* TaNb2Co6Cu3 in Immm: DFT (LDA) (remark: doubtful: it includes the strain energy of another functional's geometry) alloy formation enthalpy from the Fm-3m parent compounds NbCo2Cu and TaCo2Cu 0.067 meV atom⁻¹